DFT results

hydroxylated α-cristobalite SiO₂(101) (single silanols, 4.9 OH/nm²), band of the Si-O stretch of OH bonded to Si (mixed with the motion of the slab's own bonds; the lower in wavenumber of 2 such; one mode per cell) at the reacting site before the step Hf-O-H* + SiMe3(NMe2) → Hf-O-SiMe3* + HNMe2 (earlier: HfCl4 binds at O-H and loses Cl as HCl, then H2O replaces the grafted group's Cl with OH, releasing HCl (three times)), cell area 1.6 nm² | r2SCAN+rVV10 (remark: such values missed their lab check in r2SCAN+rVV10) | harmonic frequency ω: 909 cm^-1 | harmonic frequency with H replaced by D: 918 cm^-1
β-phase Si₃N₄ (0001) surface with areal densities of 6.0 NH₂/nm² and 6.0 NH/nm², band of the Si-N stretch of NH2 bonded to Si (one mode per cell) at the reacting site after the step N-H* + SiMe3Cl → N-SiMe2Cl* + CH4, cell area 1.5 nm² | DFT (PBEsol) (remark: such values missed their lab check in r2SCAN+rVV10; the product may have lower forms) | harmonic frequency ω: 838 cm^-1
hydroxylated monoclinic HfO2(-111), with 2.3 terminal OH and 2.3 bridging OH per nm², band of the Mo-Cl stretch of Cl bonded to Mo (mixed with the Hf-O stretch of O bonded to Hf and Mo; Hf-O stretch of OH bonded to two Hf; 2 modes per cell) at the reacting site after the step O-H* + MoO2Cl2 → O-MoO2Cl* + HCl, 1.3 nm² cell | r2SCAN+rVV10 (remark: such values missed their lab check in r2SCAN+rVV10; the product may have lower forms; less sure, as it couples to atoms that were held) | intensity-weighted harmonic frequency ΣI_iω_i/ΣI_i: 418 cm^-1 | harmonic frequency with H replaced by D: 415 cm^-1
wurtzite GaN (P6₃mc), complex of a B substitutional on Ga and an interstitial Be atom (B(Ga)–Beᵢ), charge 0, C1 but nearly Cs symmetry, local vibrational mode: the 12th highest of 13, in a phonon gap | r2SCAN meta-GGA (remark: its lab check passed, but had no case like this) | harmonic frequency ω: 381 cm^-1 | harmonic vibrational frequency with the defect's ¹¹B replaced by ¹⁰B: 382 cm^-1 | harmonic LVM frequency for ¹⁵N instead of ¹⁴N at one nitrogen located 1.43 Å from the defect boron: 376 cm^-1